Computed values

r²SCAN+rVV10+SOC predicts that PbSn2ZnSeS3 (Cm, no. 8) has an energy of mixing ΔE_mix (reference states: PbSn2ZnS4 and PbSn2ZnSe4, both in space group Cm) of -0.290 meV/atom.